Calculated properties

At the DFT-r2SCAN level, a vacancy on the N sublattice paired with Ti on the Si site in β-Si3N4 (N site in a shell of 3 Si, mean radius 1.73 Å, charge states -1 and -2 with net moments of 0 μB and 1 μB respectively, the -2 state being metastable) (remark: this method missed its lab check) shows a double acceptor level (−/2−) above Ev of 3.64 eV and a double acceptor level (−/2−) below Ec of 1.35 eV.
At the DFT-r2SCAN level, C on O's site near the interface of amorphous Al2O3 on amorphous In3GaZn2O8 (5.3 Å into the amorphous In3GaZn2O8 from interface 1) (remark: one site in one model; one charge is only metastable; includes a wider rearrangement of the stack; an unsure charge correction; the same calculation in HSE06 missed its lab check) shows a (+6/+5) charge transition level above the VBM of amorphous In3GaZn2O8 of 3.94 eV.
At the r2SCAN with a full core hole level, a random O atom in amorphous In-Ga-Zn oxide (In:Ga:Zn = 3:1:2) (defect-free) (remark: such values missed their lab check; a learned potential made the glass) shows a mean O K-edge onset energy of the 5 sites coordinated by 2 In and 1 Zn (at a cross section of 0.25 Mb, 1 eV broadening, aligned to the experimental ZnO peak) of 531.27 eV, a mean O K-edge onset energy of the 4 sites coordinated by 2 In and 2 Zn (at a cross section of 0.25 Mb, 1 eV broadening, aligned to the experimental ZnO peak) of 531.60 eV, a mean O K-edge NEXAFS onset of the 5 sites having 3 In as bonded neighbours (threshold of 0.25 Mb, spectra broadened by 1 eV and calibrated to the experimental peak of ZnO) of 531.33 eV, a mean O K-edge onset energy of the 3 sites coordinated by 3 In and 1 Ga (at a cross section of 0.25 Mb, 1 eV broadening, aligned to the experimental ZnO peak) of 531.60 eV, a mean O K-edge onset energy of the 11 sites coordinated by 3 In and 1 Zn (at a cross section of 0.25 Mb, 1 eV broadening, aligned to the experimental ZnO peak) of 531.74 eV and a photon energy at which the O K-edge absorption cross-section rises to 0.25 Mb (mean of the 7 sites where the absorber is bonded to 1 In, 1 Ga and 1 Zn, 1 eV broadening, calibrated on the experimental ZnO peak) of 531.97 eV.
According to r2SCAN+rVV10, layered hexagonal GaN doped with 33.3 cat% Lu, held flat (Ga32Lu16N48 SQS supercell, one configuration, coherent with wurtzite (0001) at -1% biaxial strain) (remark: not checked against measurements) has a ΔE relative to the wurtzite film of 395.4 meV per formula unit.
At the DFT-r2SCAN level, a Ga atom (bonded to 4 O at 1.83 to 1.90 Å) (the 3rd highest in coupling of 3 such) in a-GaZnO (Ga:Zn = 2:1) (pristine structure from quench run 6) (remark: such values missed their lab check; a learned potential made the glass) shows a ⁷¹Ga quadrupolar coupling constant C_Q of -16.1 MHz and an electric field gradient asymmetry parameter of 0.28.
At the r2SCAN+rVV10//rev-vdW-DF2 level, the reaction Rh(CH2CHCHCH2)(Cp)* + O* → Rh(CH2CHCHCH2)* + cyclo[CH(O)CHCHCHCH]* on Rh(211) precovered with 7.9 O per nm² (periodic surface cell of 1.78 square nanometres) (remark: the same calculation in rev-vdW-DF2 missed its lab check on clean surfaces' barriers; the layer rearranges into a higher form than its reference, and a lower one may exist; the surface itself rearranges; only an estimate, as no saddle converged; the slab's lower magnetic state isn't used) shows a reaction barrier referenced to the separately adsorbed reactants of 4.08 eV.
According to DFT-r2SCAN, Nb (Im-3m) (in shear on (110) along [1-10], other stresses relaxed) (remark: past the first instability in r2SCAN) has an ε⊥ (normal to the slip plane) at shear strain γ = 7% of 2.2 %, an ε⊥ (normal to the slip plane) at shear strain γ = 10.5% of 2.0 %, an ε⊥ (normal to the slip plane) at shear strain γ = 14% of 2.6 %, an ε⊥ (normal to the slip plane) at shear strain γ = 17.5% of 3.9 %, an ε⊥ (normal to the slip plane) at shear strain γ = 19.2% of 4.5 % and an ε⊥ (normal to the slip plane) at shear strain γ = 21% of 5.4 %.
At the HSEsol level, F on O's site next to Ga on Sn's site in rutile SnO2 (P42/mnm) (in its lowest form at each charge) (remark: not checked against measurements) shows a relaxation volume ΔV_rel of the 0 charge state of -3.9 Å^3, a dE_f/dε for biaxial strain in the (001) plane, tension positive, q = 0 of 52 meV/% and a formation energy change per unit tensile strain under [100] uniaxial stress, defect charge 0 of 10 meV/%.
According to RPBE, C in an interstitial site at the commensurate Al3Sc(111)/TaN(0001) interface, TaN in the WC-type structure with N termination (solute coverage 1 atom per 0.87 nm², 1:4 coincidence cell, 0° rotation, TaN strained -1.6% and -1.6%) (remark: the same calculation in r2SCAN missed its lab check; an idealized interface, with no sites tried inside the TaN; the conductor would break within itself first; the fracture surfaces are metastable) has a Rice-Wang strengthening energy per solute atom (positive = strengthening, negative = embrittling), solute remaining on the Al3Sc surface of -0.50 eV.
According to r2SCAN+rVV10, the band of the Ru-C stretch of CH3 bonded to Al and Ru (mixed with the Al-C stretch of CH3 bonded to Al and Ru; one mode per cell) at the reacting site after the step AlMe3 → AlMe2* + Me* on bare Ru(0001) (1.0 nm² cell) (remark: the product may have lower forms) has a mean internuclear distance r of the bonds taking part in the stretch of 2.284 Å, a longitudinal interatomic force constant (Cartesian IFC) of the bond of 3.5 eV/Å² and a relative weight of the specified vibration in the band of 60 %.
According to DFT-r2SCAN, an extra Mo atom in amorphous ZrO2 (charge 0, mean over cells) (remark: a learned potential made the glass) has a Bader atomic charge of Mo at the migration starting point of 1.03 e, a net spin moment at the start of migration of 0.7 μ_B, a shortest interatomic distance to Mo in the initial state of migration of 2.10 Å and a strain energy of the amorphous host at the initial state of the hop of 2.94 eV.
According to r2SCAN+rVV10, a neutral C atom on P's site in clean InP(111)A-2×2 (1.80 nm² cell) (remark: this method missed its lab check; a carrier lies partly on the slab's underside) has a segregation energy from layer 6 to a threefold site in layer 2, negative if favored of 0.16 eV and a ΔE_seg (L6 → L4), <0 favourable of 0.11 eV.